Computed values

- LuCI in C2/m, no. 12: r2SCAN+rVV10 minimum plasma energy over polarizations 0.80 eV, integrated solar absorptance A_sol of an optically flat surface 62 %, plasmonic FOM (−Re ε/Im ε) at 633 nm 0.00, R at 633 nm 34 %, variation of reflectance R with polarisation at 633 nm 63 points, daylight transmittance at a film thickness of 10 nm 88 %